Simulation summary

| Formula | Space group | Functional | Remark | Result |
|---|---|---|---|---|
| tetragonal Mg₂Y₂Ag₃Au | I4mm | PBEsol | - | average volume per atom 20.3 Å³ per atom |
| HgCd4S2Te3 | R3m | r2SCAN | - | formation energy per atom -0.54 eV per atom |
| tetragonal RuNiZn₂ | P4/mmm | vdW-DF | - | formation energy per atom -0.10 eV per atom |
| tetragonal Hf₃ZnAl₂ | P4/mmm | PBEsol | without LO-TO splitting | highest phonon wavenumber at q = 0 (without LO–TO splitting) 292 1/cm |